DFT results

La2PtPdP2 (P-6m2, No. 187), under biaxial strain of +2% in the (0001) plane, other dimensions fixed
functional: HSE06 hybrid DFT
mean density of states in a window of roughly ±0.2 eV centred on EF: 0.158 states/eV per atom
strain energy Es: 14.47 meV per atom
half-trace of the in-plane stress tensor (compression negative): 5.508 GPa

Hf2VMo2 (R-3m, No. 166), uniaxial strain ∥ [11-20]: +3.6%
functional: DFT-LDA
mean density of states in a window of roughly ±0.2 eV centred on EF: 1.133 states/eV per atom

Hf2SiN (P63/mmc)
functional: HSE06 hybrid DFT
mean density of states in a window of roughly ±0.2 eV centred on EF: 0.285 states/eV per atom

MoGeSi (Imm2, No. 44), using the TiGeSi cell parameters
functional: TPSS
mean density of states in a window of roughly ±0.2 eV centred on EF: 0.359 states/eV per atom
mean Fermi speed: 4.701 10⁵ m/s